Simulation summary

| Crystal | Symmetry | Case | Method | Remark | Result |
|---|---|---|---|---|---|
| zinc-blende GaAs | F-43m | Mo migration by the interstitial mechanism, path: the lowest for long-range travel, charge +2 | HSE | a change of spin could lower the barrier; the same calculation in r2SCAN missed its lab check | lowest principal component of the activation elastic dipole tensor, transition state minus the orientation average of the ground state (positive if the crystal expands) 4.7 eV; middle eigenvalue of ΔP = P_saddle − ⟨P_ground state⟩, with ⟨ ⟩ the average over orientations (positive for lattice expansion) 7.9 eV; maximum eigenvalue of the elastic dipole difference P_saddle − ⟨P_gs⟩, with ⟨ ⟩ the average over orientations (positive = expansive) 8.0 eV |
| reactant complex of the gas-phase abstraction Ru(CH3)Cp(CO)2 + NH2 → Ru(CH2)Cp(CO)2 + NH3 | - | doublet | ωB97X-D3(BJ) | - | C–H distance (bond broken in the reaction) 1.10 Å; C-H MBO (bond broken on reaction) 0.96; N–H distance (bond formed in the reaction) 3.11 Å; N-H Mayer bond order (bond formed by the reaction) 0.00 |
| clean (001) surface of anatase TiO2 | - | etch step CF3I(g) → CF3 (on 1 O and 1 Ti) + I (on 1 Ti), with the surface's Ti-O parted (CF3I breaking its C-I bond), 1.28 nm² cell | HSE06-D3(BJ)//r2SCAN+rVV10 | not checked against measurements; the surface is metastable, as it has a lower form | forward activation barrier starting from the adsorbed reactant 2.03 eV; E_TS relative to the separated reactants 0.97 eV; energy barrier for the back reaction 3.83 eV |
| elementary step Si3H8* → SiH3SiH2* + SiH3* on the Si-terminated tetragonal MoSi2(112) slab bearing 14.5 F per nm² | - | 1.24 nm² cell | harmonic transition-state theory on rev-vdW-DF2 | this method missed its lab check on clean surfaces' barriers; the layer has a lower arrangement that the search missed; the surface itself rearranges; counts from the reactant's rearranged layer; may include a further rebuilding of the surface; no saddle, and the path may rise further | base-10 logarithm of the reaction probability per incident gas molecule at 300 °C, if not blocked by the layer -20.0 |
| transition state in the aqueous cleavage of the Si-H bond of Si(OH)-H on an edge of a ten-atom cage cut from silicon and capped with H, as on a (100) face (a cluster model of silicon) by acid hydrolysis with H3O⁺ | - | 3 further explicit waters, etchant at 1 mol/L, direct path with no adduct; at this point: Si-O forms, Si-H breaks and H transfer | ωB97M-V/SMD//B3LYP-D4 | - | Wiberg bond index of the Si–H bond to the leaving group 0.45; IAO charge on the central Si atom 0.92 e; IAO charge on the leaving H -0.27 e; Wiberg index of the developing Si···O bond 0.40 |
| diamond (C) | - | (Be_{C} + Mg_{C}) complex, charge +1, spin 1/2, about Cs symmetry, nucleus: C with 4 C at 1.48 to 1.55 Å, 1.48 Å from the atom with the most spin, mean of 2 alike | HSE | - | ¹³C hyperfine tensor eigenvalue with the smallest absolute value -11.9 MHz; principal ¹³C hyperfine coupling constant of intermediate magnitude -15.9 MHz; principal ¹³C hyperfine coupling constant of largest magnitude -17.5 MHz; core-polarization contribution to the ¹³C isotropic hyperfine coupling constant 0.80 MHz |
| formation of Rh(1,5-COD)* and cyclo[C(CHCH3)CHCHCHCH]* from Rh(cyclo[C(CHCH3)CHCHCHCH])(1,5-COD)* on Rh(111) | - | cod: 1,5-cyclooctadiene | harmonic transition-state theory on r2SCAN+rVV10//rev-vdW-DF2 | the same calculation in rev-vdW-DF2 missed its lab check on barriers; an adsorbate's ring lies on the surface, and has nearly left its metal; the slab's lower magnetic state isn't used | log10 of the forward rate constant in s⁻¹ at 200 °C 12.9; log10 of the forward rate constant in s⁻¹ at 300 °C 13.0; log10 of the forward rate constant in s⁻¹ at 400 °C 13.0 |
| breaking by F⁻ in the presence of NH4⁺, in water, of the Si-Si bond of an edge SiH(OH)-Si on a ten-atom silicon cage capped with H (a (100)-face cluster model of silicon) | - | 3 further explicit waters, etchant at 1 mol/L, its parts already together, associative path | ωB97M-V/SMD//B3LYP-D4 | this method missed its lab check | E_el(reactant complex) − E_el(separated reactants) -50.8 kJ mol⁻¹; electronic energy change from the separated reactants to the first transition state (forming the Si-F bond) -29.5 kJ mol⁻¹; electronic energy of INT1 (adduct) relative to the isolated reactants -39.8 kJ mol⁻¹; electronic energy at the second saddle point (breaking Si···Si bond) with the separated reactants taken as zero -23.9 kJ mol⁻¹; E_elec rel. to isolated reactants (2nd intermediate, bond broken, new group on centre) -30.2 kJ mol⁻¹; ΔE_el of the H-transfer transition state TS3 vs. separated reactants -10.3 kJ mol⁻¹ |
| the gas-phase ligand exchange SiH2Cl2 + SiH4 → SiH3Cl + SiH3Cl | - | - | CCSD(T)//ωB97X-D3(BJ) | not checked against measurements | ΔH‡(298 K) relative to separated reactants on the singlet surface 184.9 kJ mol⁻¹ |
| Ca-doped wurtzite ZnO with Ca on 50% of cation sites | - | stress-free, one quasi-random Zn24Ca24O48 cell, single domain | r2SCAN+rVV10 | not checked against measurements | second-order elastic constant C11 143 GPa; second-order elastic constant C12 111 GPa; second-order elastic constant C13 79 GPa; second-order elastic constant C33 97 GPa; second-order elastic constant C44 46 GPa |
| In-Ga-Zn oxide (amorphous, 2:3:1 metal atomic ratio) | - | O atom (bonded to 1 Ga and 2 Zn; 2.84 Å from the defect) at an O vacancy holding two H (charge 0; as two H on metals; the missing O was bonded to 1 In and 2 Ga; nearest metals In at 1.9 Å, Ga at 2.0 Å, Ga at 2.5 Å, Ga at 3.2 Å and Ga at 3.6 Å) | HSE06 on r2SCAN geometries | such values missed their lab check; a learned potential made the glass; includes a lasting rearrangement of the glass | ¹⁷O quadrupole coupling constant (C_Q) 3.78 MHz |
| Mo | Im-3m | periodically ordered alloy containing 1 Al_Mo per 16 Mo lattice sites, neutral Mo15Al cell of symmetry Pm-3m, in tension along [100], other stresses relaxed | r²SCAN | not checked against measurements; earlier instabilities weren't tested | ideal tensile strength (first maximum of the true stress) 27.2 GPa; engineering tensile strain at peak stress 13.6 %; change in ideal tensile strength relative to the pure host -13.8 % |